r²SCAN gives the (001) surface of TiMnO4 [P2/c] (9.7 Å film) (remark: not the ground state) an E_vac − E_VBM of 6.95 eV.
PBEsol+SOC predicts that Ba3Ga4Si2 [C2/m] has an average DOS within approximately ±0.4 eV of the Fermi level of 0.507 states/eV per atom.
GGA-PBEsol gives Ni2Ge3O8 [#12] (remark: doubtful) a CBM effective mass of 3.76 m_e.
DFT-LDA predicts that Sn4GeC3 [#8] (remark: doubtful: it includes the strain energy of another functional's geometry) has an enthalpy of mixing ΔH_mix from the C2/m end members SnGe and SnC of 178.6 meV/atom.
SevenNet-l3i5 (machine-learned potential) gives Pt4Ni5 [#12] a K_0 of 222 GPa.
r²SCAN+rVV10 gives Cl on the Se site (Cl(Se)) in AgCuCdSnSe4 [#82] (1-in-20 replacement) (remark: doubtful) an energy of substitution of -0.24 eV.
AM05 gives a neutral B interstitial defect (B(i)) in Zr2Co2Al [#71] (supercell of 30 atoms) an average DOS within approximately ±0.4 eV of the Fermi level of 0.860 states/eV per atom.
r²SCAN gives RhPd3As8 [#148] a V/N of 18.1 Å^3/atom.